Simulation summary

With r2SCAN, we obtain for Ba2RhTaO6 (space group Fm-3m) an atomic volume of 13.3 Å^3/atom.
Calculations on Sr2CuO2Br (space group R-3m) with r2SCAN+rVV10 yield a magnetic moment per atom of 0.00 Bohr magnetons per atom.